Simulation summary

According to r2SCAN on HSE06 geometries, the Nb_Hf-Y_Hf complex in monoclinic HfO2 [#14] (charge +1, spin 1/2, about C1 symmetry, nucleus: Hf with 7 O at 2.03 to 2.29 Å, 2.14 Å from the atom with the most spin) has a spin density integrated over the atom's Voronoi cell of -0.014 electrons.